With HSE06-D3(BJ)//r2SCAN+rVV10 with a ωB97M-V cluster correction, we obtain for the reaction Cl* + H* → HCl(g) (recombinative desorption) at two neighbouring atoms of a step's edge (Ge-Cl and Ge-H) on otherwise H-covered Si(001)-2×1 with unrebonded SB steps (4.73 nm² cell) (remark: r2SCAN+rVV10 missed its lab check on barriers; a spin crossing wasn't calculated; a state with two lone dangling bonds may have a lower, spin-polarized form; the saddle may be that of another motion) an E_act of 2.23 eV and a reverse activation barrier measured from the adsorbed final state of 0.08 eV.
Calculations on purple plague in Fm-3m, No. 225 with r2SCAN yield a ΔHf of -0.49 eV atom⁻¹. Experiment gives it a formation enthalpy of -30.2 kcal/mol (298 K).
Calculations on a hydrogen-on-oxygen substitution in ordered inverse spinel zinc orthostannate in P4122, No. 91 (occupying Wyckoff position 8d, a site with 3 Zn and 1 Sn contacts averaging 2.04 Å) with r2SCAN with HSE06 band edges + a hydrogenic model with r2SCAN's band mass (remark: the host's gap may be too narrow; this method missed its lab check) yield a (+/0) charge transition level above the VBM of 3.24 eV and a (+/0) charge transition level below the CBM of 0.03 eV.
Calculations on the reaction Cu(acac)2* → Cu(CH3C(O)CHC(CH2)O)(acac)* + H* on Al-terminated θ-CuAl2(001) precovered with 5.5 CH3 per nm² (1.83 nm² cell, acac: acetylacetonate) with harmonic transition-state theory on r2SCAN+rVV10//rev-vdW-DF2 (remark: the same calculation in rev-vdW-DF2 missed its lab check on clean surfaces' barriers; the surface itself rearranges; the layer rearranges into a higher form than its reference, and a lower one may exist; may be too fast, as any rise to the separated fragments isn't counted) yield a log10 of the reactive uptake coefficient at 300 °C, excluding site blocking by the layer of 0.0.
With PBEsol, we obtain for a 5-atom Al cluster on a free monolayer of MoS2, with one top S in 16 missing (lowest form found, unreacted with the surface) (remark: the same calculation in r2SCAN+rVV10 missed its lab check; each separated part has a vacancy of its own) a per-atom dissociation energy of the supported cluster into isolated adatoms of 0.04 eV, a detachment energy of one atom to an isolated adatom of -0.48 eV and a dissociation energy into adsorbed 3-atom and 2-atom clusters of -0.92 eV.
Calculations on a germanium-on-tellurium substitution in rhombohedral antimony telluride (Wyckoff 6c, CN = 3 (Sb), d_avg = 3.00 Å) with HSE06 yield a minimum Ge–Sb interatomic distance in charge state -2 of 2.78 Å and a Ge displacement from the ideal lattice site, charge state -2 of 0.29 Å.
Calculations on Ru interstitial in a-Al3O3N (charge state 0, ground-state site in each structural model, averaged over models) with r2SCAN+rVV10 on r2SCAN geometries (remark: not checked against measurements; a learned potential made the glass) yield a solution energy relative to bulk Ru of 4.15 eV and a dissolution energy with respect to a free Ru atom of -2.52 eV.
With r2SCAN on r2SCAN+rVV10 geometries, we obtain for the reaction Si-O + NH3 → Si-NH2 + H-O of one molecule with one Si-O bond in methyl-terminated OSG (SiCOH) with Me/Si ≈ 0.67 (Si27C18O45H54 cell) (scission of one 1.64 Å bond chosen for its low-lying transition state, with 3 O and 1 C around the attacked silicon and 2 Si subtending 130° at the leaving oxygen) (remark: not checked against measurements; the glass is a bond-switching model) a reactant complex energy with respect to the isolated molecule and the empty glass of -0.02 eV.
With scalar-relativistic LDA, we obtain for an isolated pair of neutral Ga and Br atoms (lowest electronic state found, head-on collision, by centre-of-mass energy) (remark: not checked against measurements) a distance of closest approach r0 at E = 1000 eV of 0.594 Å and a distance of closest approach r0 at E = 3000 eV of 0.4135 Å.
With ωB97X-D3(BJ), we obtain for gaseous GaCl(NEtMe) (name: chloro(ethylmethylamido)gallium) a gallium–chlorine distance of 2.176 Å, a gallium–nitrogen distance of 1.832 Å and an angle between the Ga–Cl and Ga–N bonds of 115 deg.
With HSE06, we obtain for Re on B's site in free-standing monolayer h-BN (remark: such values missed their lab check) a (+/0) charge transition level above the VBM of 1.83 eV, a (+1/0) charge transition level relative to the vacuum level of -4.74 eV, a (0/-) charge transition level above the VBM of 5.08 eV and a (0/-1) charge transition level relative to the vacuum level of -1.49 eV.
Calculations on Pd2YSi2 in I4/mmm, No. 139 with LAK (remark: not checked against measurements) yield a Fermi surface area (both spin channels included) of 27.1 Å⁻², an average Fermi velocity of 7.22 ×10⁵ m/s and a g(EF), electronic density of states per atom at the Fermi level of 0.410 states/(eV atom).